Compound & Symmetry & Case & Theory & Remark & Softest optical mode frequency at q = 0 (negative if unstable) [cm^-1] \\
\hline
C10H24Cu2N4O8 & No. 2 & at a pressure of 8 GPa & r2SCAN+D3(BJ) & not the ground state & 92.05 \\